Hf2TiSnSe8 (C2/m) was studied in HSE06+D3(BJ) (remark: doubtful: the cell and its end members may not have kept one structure), where its HfSnSe4–HfTiSe4 mixing energy (P-3m1 endmembers as reference) equals 28.14 meV per atom.